Crystal & Case & Method & Remark & Result \\
\hline
bare Ru(0001) & reaction Ru(tmm)(CO)3 → Ru(tmm)(CO)2* + CO* (Ru(tmm)(CO)3 = tricarbonyl(trimethylenemethane)ruthenium) at a full inhibitor layer of butyltrihydroxysilane (bound by Si(nBu)(OH)3 → SiC4H11O3* + ½ H2; 5.1 per nm²), less one molecule per cell,, 1.57 nm² cell, gas at 10 Pa & transition-state theory on rev-vdW-DF2//r2SCAN+rVV10 & not checked against measurements; from a constrained structure, not a true saddle; the reference layer relaxed to a lower form; the top may be a constrained point on the way into the layer; with estimated vibrations & log10 of the rate constant of the reaction from the adsorbed state in s⁻¹ (250 °C) -0.9 \\
amorphous HfO$_2$ with 6.7 OH/nm² & reaction O-[C3H9Si]* + ZrCp(NMe2)3 → O-Zr(C5H5)(NMe2)2* + [C3H9Si]NMe2 (ZrCp(NMe2)3 = (cyclopentadienyl)tris(dimethylamido)zirconium) at a full inhibitor layer of (dimethylamino)trimethylsilane (bound by SiMe3(NMe2) + H* → SiC3H9* + C2H7N; 2.5 per nm²), less one molecule per cell,, surface cell area 1.19 nm², p = 10 Pa & transition-state theory on rev-vdW-DF2//r2SCAN+rVV10 & not checked against measurements; from a constrained structure, not a true saddle; one patch of a glass that a learned potential made; with estimated vibrations & log10 of the rate constant of the reaction from the adsorbed state in s⁻¹ (250 °C) -8.7 \\
amorphous SiO2 with 4.1 OH per nm² & reaction Ru(PhEt)(Et-chd) → Ru(PhEt)* + Et-chd (Ru(PhEt)(Et-chd) = (1-ethyl-1,4-cyclohexadiene)(ethylbenzene)ruthenium) at a full inhibitor layer of (dimethylamino)trimethylsilane (bound by SiMe3(NMe2) + H* → SiC3H9* + C2H7N; 2.8 per nm²), 1.45 nm² cell, gas at 10 Pa & transition-state theory on optB88-vdW//r2SCAN+rVV10 & not checked against measurements; a higher saddle may lie on the way; crowded by its periodic images; from a constrained structure, not a true saddle; one patch of a glass that a learned potential made; the constraint may raise the top; the slab has a lower form; the true top may be higher; with estimated vibrations & log10 of the rate constant of the reaction from the adsorbed state in s⁻¹ (250 °C) -24.1 \\
bare W(110) & reaction [C5H14NSi]* + ZrCp(NMe2)3 → NMe2* + [C5H14NSi]Zr(C5H5)(NMe2)2* (ZrCp(NMe2)3 = (cyclopentadienyl)tris(dimethylamido)zirconium) at a full inhibitor layer of (dimethylamino)trimethylsilane (bound by SiMe3(NMe2) → SiC5H14N* + ½ H2; 2.0 per nm²), 1.48 nm² cell, gas at 10 Pa & transition-state theory on rev-vdW-DF2//r2SCAN+rVV10 & not checked against measurements; from a constrained structure, not a true saddle; with estimated vibrations & log10 of the rate constant of the reaction from the adsorbed state in s⁻¹ (250 °C) -21.3 \\
clean Cu(111) & reaction Ru(chd)(CO)3 → RuC8H7O2* + H* + CO* (in which further bonds part too; Ru(chd)(CO)3 = tricarbonyl(1,3-cyclohexadiene)ruthenium), surface cell area 0.88 nm², p = 10 Pa & transition-state theory on optB88-vdW//r2SCAN+rVV10 & r2SCAN+rVV10 missed its lab check on sticking probabilities; a lower, reacted state exists & log10 of the rate constant of the reaction from the adsorbed state in s⁻¹ (250 °C) 1.6 \\
clean TiN(100) surface & reaction GaCl3 → GaCl2* + Cl* at a full inhibitor layer of aniline (bound by aniline → C6H6N* + ½ H2; 4.5 per nm²), surface cell area 1.78 nm², p = 10 Pa & transition-state theory on rev-vdW-DF2//r2SCAN+rVV10 & not checked against measurements; from a constrained structure, not a true saddle; its electronic state is in doubt; other bonds change too; the top may be a constrained point on the way into the layer; with estimated vibrations & log10 of the rate constant of the reaction from the adsorbed state in s⁻¹ (250 °C) 1.7 \\
amorphous MoO3 with 4.1 OH per nm² (a model of molybdenum's native oxide) & reaction Ru(tmm)(CO)3 → Ru(tmm)(CO)2* + CO (Ru(tmm)(CO)3 = tricarbonyl(trimethylenemethane)ruthenium) at a full inhibitor layer of butanethiol (bound by BuSH + OH* → C4H9S* + H2O; 4.1 per nm²), less one molecule per cell,, 1.46 nm² cell, gas at 10 Pa & transition-state theory on HSE06-D3(BJ)//r2SCAN+rVV10 & not checked against measurements; from a constrained structure, not a true saddle; one patch of a glass that a learned potential made; with estimated vibrations & log10 of the rate constant of the reaction from the adsorbed state in s⁻¹ (250 °C) -7.6 \\
amorphous Si$_3$N$_4$ with surface densities of 4.3 NH$_2$ and 4.3 NH per nm² & reaction Mo(CO)6 → MoC6O6(NH2)* (in which the surface's Si-N bond parts, with what it took from the surface in brackets) at a full inhibitor layer of octylphosphonic acid (bound by OctPO3H2 + NH2* → PC8H18O3* + NH3; 4.3 per nm²), surface cell area 1.16 nm², p = 10 Pa & transition-state theory on HSE06-D3(BJ)//r2SCAN+rVV10 & not checked against measurements; from a constrained structure, not a true saddle; its edge-sharing tetrahedra may be unusually reactive; one patch of a glass that a learned potential made; other bonds change too; the slab has a lower form; with estimated vibrations & log10 of the rate constant of the reaction from the adsorbed state in s⁻¹ (250 °C) -68.3 \\
amorphous Al$_2$O$_3$ with 7.2 OH/nm² & reaction [C6H5FN]* + MoCl5 → Cl* + [C6H5FN]MoCl4 at a full inhibitor layer of FC6H4NH2 (bound by FC6H4NH2 + OH* → C6H5NF* + H2O; 3.6 per nm²), less one molecule per cell,, surface cell area 1.11 nm², p = 10 Pa & transition-state theory on HSE06-D3(BJ)//r2SCAN+rVV10 & not checked against measurements; from a constrained structure, not a true saddle; one patch of a glass that a learned potential made; the products lie above the transition state; the slab has a lower form; with estimated vibrations & log10 of the rate constant of the reaction from the adsorbed state in s⁻¹ (400 °C) 5.4 \\